tetragonal ordered In0.5Al0.5S [I4/mcm, tetragonal], (100)-oriented surface, thickness t = 3.9 Å by r2SCAN+D4 -> E_vac − E_VBM 5.77 eV
trigonal Cs2O6PdTe [P-3m1, trigonal], (11-20)-oriented surface, thickness t = 12.8 Å by hybrid DFT (HSE06) -> E_vac − E_VBM 6.97 eV
NaLiTe [Pnma], (010) surface, 9.1 Å film by TPSS -> E_vac − E_VBM 4.62 eV
ordered MoS1.5Te0.5, W_Mo center (next to 4 S and 2 Te) in a sheet, 1 out of 12 by HISS (remark: doubtful) -> E_vac − E_VBM 6.66 eV
RbNaHg2Br6 [R-3], (11-20) surface, 7.1 Å film by DFT (r2SCAN) (remark: doubtful: the cells may differ in a second way, such as a distortion that only some of them made, so their differences needn't come from the stated change) -> E_vac − E_VBM 6.95 eV
Al2BP3 [Imm2], (100) surface, 9.0 Å film by r2SCAN+D3(BJ) -> E_vac − E_VBM 5.73 eV
Cd2ZnS2Te [Imm2], (100) surface, 8.3 Å film by r2SCAN-L -> E_vac − E_VBM 5.57 eV
Zn4SSe2Te [R3m], (11-20) surface, 10.0 Å film by r2SCAN+D3(BJ) -> E_vac − E_VBM 5.63 eV